* a-Al$_{2}$O$_{3}$ with a surface OH coverage of 7.2 per nm², reaction nPrCOOH → C4H7O2* + H* (nPrCOOH = butanoic acid), 1.11 nm² cell, gas at 10 Pa: transition-state theory on HSE06-D3(BJ)//r2SCAN+rVV10 (remark: r2SCAN+rVV10 missed its lab check on sticking probabilities; one patch of a glass that a learned potential made; the slab has a lower form) decadic logarithm of the rate coefficient in s⁻¹ for reaction out of the adsorbed state at 250 °C 13.0
* gas-phase abstraction Ir(EtCp)(cod) + CH3 → Ir(cyclo[C(CH2CH2)CHCHCHCH])(cod) + CH4, cod: 1,5-cyclooctadiene: ωB97X-D3(BJ) Δ‡S at 298 K and 1 bar (doublet PES, referenced to separated reactants) -144.2 J/(mol K), zero-point energy correction to the activation enthalpy from separated reactants (doublet pathway) -3.0 kJ mol⁻¹
* intermetallic HfRhSn (P$\bar{6}$2m, no. 189), r2SCAN structure: LAK resistivity–mean free path product for transport along a, constant-λ approximation 445 ×10⁻¹⁶ Ω m², ρ₀λ product along c (constant mean free path approximation) 10.3 ×10⁻¹⁶ Ω m², resistivity-mean free path product ρλ in the constant-λ approximation (from the orientationally averaged conductivity) 29.5 ×10⁻¹⁶ Ω m²
* B2 NiAl (Pm-3m), Ti on Al's site: r2SCAN meta-GGA (remark: not checked against measurements) diagonal component of the isotropic elastic dipole tensor, P$_{11}$ = P$_{22}$ = P$_{33}$ (positive for lattice expansion) 3.7 eV